* PtAlIn (space group P4/nmm): RPA@r2SCAN formation energy per atom -0.71 eV atom⁻¹